Calculated properties

CuNiCoFeO4 (P2/c); r²SCAN+U; largest atomic moment: 3.86 μB; magnetisation: 0.00 T; lead of parallel spins over the best other order: -68 meV per magnetic atom
NbSi2Zr (Pmmn); r2SCAN; volume: 16.4 Å³ per atom
Sb2Si2Te (P2/c); r²SCAN+rVV10; net moment: 0.00 μB per atom
Pd2TiO6 (P42/mnm), (110) surface; r2SCAN; surface energy: 1.20 J/m²
cubic SrF2 (Fm-3m); diffusion Monte Carlo on cohesion (with LDA's fixed nodes); cohesive energy by diffusion Monte Carlo: 5.44 eV per atom [experimental value: cohesive energy 367.1 kcal/mol]
CaMnO4Se (Pnma); r²SCAN+U; density: 3.86 g/cm³; energy above competing phases: 147 meV/atom
In2CrO3 (P21/c); r²SCAN+U; largest atomic moment: 2.38 μB; lead of parallel spins over the best other order: -29 meV per magnetic atom
CuMn2O4 (P21/c); r²SCAN+U; density: 5.35 g/cm³; energy above competing phases: 20 meV/atom [experimental value: CuMn2O4 (Fd-3m): density 5.01 g/cm³]
CaF6NaNd (P3); r²SCAN0; energy of formation: -4.17 eV per atom
CaO8Ti4 (P-1); r²SCAN+U; net moment: 0.00 μB per atom
Mg4O5V (R-3m); r²SCAN+U; energy of formation: -2.86 eV per atom
NbMn4Al8 (I4/mmm), double counting: fixed, bands: pbesol, kelvin: 600; PBEsol+DMFT at 600 K with a fixed double counting; magnetic ions' share of the states at the poorer edge of the gap by DMFT, taken as 0 if there is no gap or a wide band sets it: 0.00 %
Ge2P2Zn (P1); r²SCAN+rVV10; calculated band gap: 0.94 eV
ZrTaN3 (Pnma); r2SCAN; bulk modulus: 277 GPa
GeTi5 (P6_3/mmc); r2SCAN (remark: the magnetic order is undecided); net moment: 0.00 μB per atom
RbCr8O16 (P4/n); r2SCAN; density: 4.49 g/cm³; energy above competing phases: 11 meV/atom; cohesive energy: 5.18 eV/atom; states at Fermi level: 0.15 per eV per atom
In2RuMoSe6 (P-1); r²SCAN+rVV10; density: 6.14 g/cm³; energy above competing phases: 74 meV/atom; cohesive energy: 4.00 eV/atom
Ti4MoNi3 (Pmma); r2SCAN; density: 6.89 g/cm³; cohesive energy: 5.09 eV/atom; states at Fermi level: 0.861 per eV per atom
CrMn6O7 (C2/m); r²SCAN+U; shear modulus: 64 GPa; Young's modulus: 169 GPa
ordered TiFeCoSn0.5Ge0.5 (P-4m2); r2SCAN; bulk modulus: 165 GPa
(120) Hg3K5NaPbSn2 surface (Amm2); r²SCAN+rVV10; surface energy: 0.40 J/m²
Cu2GeS6Sb2 (Cm); r²SCAN+rVV10; energy of formation: -0.31 eV per atom
GaNbO6W (P4/nmm); r2SCAN; energy of formation: -2.20 eV per atom
Ge2ScW (I4/mmm); r2SCAN; density: 9.42 g/cm³; energy above competing phases: 406 meV/atom; cohesive energy: 4.98 eV/atom; states at Fermi level: 0.44 per eV per atom
CoMo3P4 (Pmn2_1); r²SCAN+rVV10; net moment: 0.00 μB per atom
(001) Ni2Pd4Sc surface (Pmma); r2SCAN; work function: 4.71 eV
NbNi2Si (R-3m); r2SCAN; net moment: 0.32 μB per atom
F7Mn2Mo (C222_1); HSE06; calculated band gap: 3.85 eV
(11-20) AgCdITe surface (P3m1); r²SCAN+rVV10; ionization potential: 5.71 eV
HfN4Ti2 (C2/c); r2SCAN; energy of formation: -1.68 eV per atom
AgNbO6SrTi (I-4); r2SCAN; calculated band gap: 1.79 eV
CoMnS2 (R3m); r2SCAN; shear modulus: 24 GPa; Young's modulus: 65 GPa